DFT results

crystal & system & functional & remark & result \\
\hline
amorphous Al2O3 with 7.2 OH per nm² & O atom (bonded to C, and to Al of the surface) of intact adsorbed acetone, coverage 0.90 per nm² & r2SCAN ΔSCF on r2SCAN+rVV10 geometries & not checked against measurements; one small patch, and a learned potential made the glass; the surface is metastable, as it has a lower form & initial-state part of the O 1s shift (relative to O bonded to C in gaseous acetone) 2.03 eV \\
TMS-functionalized α-cristobalite SiO2(101) with 2.4 O-TMS and 2.4 OH per nm² & surface O atom (bonded to Si, and to O of the adsorbate; 5.5 Å below the adsorbate-free surface's top heavy atom) beside adsorbed atomic O, 0.61 nm⁻² coverage & r2SCAN ΔSCF on r2SCAN+rVV10 geometries & its lab check passed, but had no case like this; one of several forms of this termination; at best metastable, as a reacted form is lower; a bond of the surface opens & initial-state part of the O 1s shift (relative to the substrate's own line) 1.60 eV \\
surface-hydroxylated m-HfO2(-111) (2.3 OH_t and 2.3 OH_br per nm²) & O atom (in C6H18HfN3O3; bonded to 2 O) of the adsorbed product of the step O-Hf(NMe2)3* + O3 → O-Hf(NMe2)2(NMeCH2-OOOH)* (earlier: Hf(NMe2)4 binds at O-H and loses NMe2 as HNMe2), 0.76 nm⁻² coverage & r2SCAN ΔSCF on r2SCAN+rVV10 geometries & its lab check passed, but had no case like this; the product may have lower forms & initial-state part of the O 1s shift (relative to the substrate's own line) 3.96 eV \\
SiO2 on (001) silicon (model 2) & O atom (bonded to 2 Si at 1.61 to 1.62 Å with an angle of 159°; 3.5 Å from the defect's centre; 0.2 Å into the Si from the interface) at a Si dangling bond (backed by three O) (charge 0; spin moment 1 μB; 2.6 Å into the amorphous SiO2 from the interface) in a stack & PBEsol ΔSCF on HSE06 geometries & atoms' shifts narrowly missed their lab check; one small model of the interface & initial-state part of the O 1s shift (relative to the same atom without the defect) 0.01 eV; final-state (screening) part of the O 1s shift (relative to the same atom without the defect) 0.00 eV \\